## Ru2Si [Pnma], (010) surface, 6.0 Å film
r²SCAN results
vacuum work function: 4.8 eV

## Ga3Bi [P63/mmc], (10-10) surface, 17.1 Å film
OFR2 results
vacuum work function: 4.0 eV

## orthorhombic Al6Rh5Ru [Immm, No. 71], (001) facet, 18.9 Å film
HSE results
vacuum work function: 4.7 eV

## monoclinic CuMnSrTe3 [P21/m, No. 11], (001) facet, 9.0 Å film
r²SCAN results
vacuum work function: 5.2 eV

## orthorhombic NbSSe3W [Pmn21, No. 31], two-dimensional crystal, 3 layers
HSE06+D3(BJ) results
remark: doubtful
vacuum work function: 5.7 eV

## Cr3N2, slab cut parallel to the (0001) plane, about 7 Å thick, with C for the outermost N
GGA-PBEsol results
vacuum work function: 6.0 eV

## TiAu2Al, (110) film, about 9 Å thick, with Tl for the outermost Al
DFT-LDA results
vacuum work function: 4.6 eV

## monoclinic Ge4MoRu [P21/m, No. 11], (100) facet, 12.6 Å film
OFR2 results
vacuum work function: 4.6 eV

## Ti3Mo3Al2 [R32], (10-10) surface, 6.1 Å film
r2SCAN+SOC results
vacuum work function: 4.0 eV

## Au4MgYZn2, slab cut parallel to the (11-20) plane, about 9 Å thick, with Ag for the outermost Au
r²SCAN results
vacuum work function: 4.0 eV

## monoclinic Au4Ga2Y3 [C2/m, No. 12], (001) facet, 7.7 Å film
optB88-vdW results
vacuum work function: 4.3 eV

## HfTi2C2 [R-3m], (11-20) surface, 9.4 Å film
r2SCAN+SOC results
vacuum work function: 3.2 eV